First-principles data

crystal  space group  theory  result
Na₂MgSnS₄  No. 10  G₀W₀@r²SCAN (with r²SCAN's spin-orbit coupling added)  computed least direct gap by G0W0 with spin-orbit coupling 2.42 eV; computed excess of the least direct gap over the band gap by G0W0 with spin-orbit coupling 0.18 eV
CaYPdH5  I4mm  r2SCAN  density 4.64 g/cm³; energy above competing phases 50 meV/atom; cohesive energy 3.37 eV/atom; states at Fermi level 0.11 per eV per atom
NbSiP  No. 129  r2SCAN  highest vibration at Γ, without the longitudinal shift 457 cm⁻¹; lowest optical vibration 104 cm⁻¹; root-mean-square frequency of the vibrations 277 cm⁻¹
ordered Tc₃SnSb₁.₅As₄.₅  No. 5  r²SCAN+rVV10  static dielectric constant 38.3